Computed values

Al<sub>5</sub>GaSb<sub>5</sub>As (P1); hybrid DFT (HSE06); crystal density: 4.372 g cm⁻³; average nearest-neighbour interatomic distance: 2.585 angstrom; lattice parameter a: 6.080 angstrom; b lattice parameter: 7.446 angstrom; unit-cell parameter c: 8.604 angstrom; average distance from the Sb site to its 4 nearest neighbors: 2.662 angstrom
Nb2Mn3Pd (P63/mmc); DFT (r2SCAN); crystal density: 9.271 g cm⁻³; average nearest-neighbour interatomic distance: 2.474 angstrom; lattice parameter a: 4.764 angstrom; unit-cell parameter c: 8.330 angstrom; average distance from the Pd site to its 12 nearest neighbors: 2.681 angstrom